At the phonons alone in r2SCAN, at 300 K level, alpha-ThC2 in C2/c shows a mean free path of electrons at 300 K in r2SCAN of 11.2 nm.
According to phonons alone in r2SCAN, at 300 K, S4 Si1 Y5 in I4/m, tetragonal has a mean free path of electrons at 300 K in r2SCAN of 8.1 nm.
According to phonons alone in r2SCAN, at 300 K, Cu1 Ti2 in I4/mmm, tetragonal has a mean free path of electrons at 300 K in r2SCAN of 7.2 nm.
At the phonons alone in r2SCAN, at 300 K level, Cd1 In1 Sr1 in C2/m, monoclinic shows a mean free path of electrons at 300 K in r2SCAN of 8.2 nm.
According to phonons alone in r2SCAN, at 300 K, Heusler ScNi2Ga has a mean free path of electrons at 300 K in r2SCAN of 4.9 nm.
According to phonons alone in r2SCAN, at 300 K, Ho1 Pt1 in Pnma, orthorhombic has a mean free path of electrons at 300 K in r2SCAN of 8.4 nm.
At the phonons alone in r2SCAN, at 300 K level, Ge3 Si1 Ti4 in P2_1/m, monoclinic shows a mean free path of electrons at 300 K in r2SCAN of 14.2 nm.
According to phonons alone in r2SCAN, at 300 K, Sc5Se8 in C2/m has a mean free path of electrons at 300 K in r2SCAN of 6.7 nm.
According to phonons alone in r2SCAN, at 300 K, Ag1 In4 Sr1 in Cmcm, orthorhombic has a mean free path of electrons at 300 K in r2SCAN of 7.6 nm.
According to phonons alone in r2SCAN, at 300 K, Th6NiC4 in Cmcm has a mean free path of electrons at 300 K in r2SCAN of 1.8 nm.
According to phonons alone in r2SCAN, at 300 K, CuAs in P63/mmc has a mean free path of electrons at 300 K in r2SCAN of 5.2 nm.
According to phonons alone in r2SCAN, at 300 K, C1 Cd2 Th3 in Cmmm, orthorhombic has a mean free path of electrons at 300 K in r2SCAN of 3.8 nm.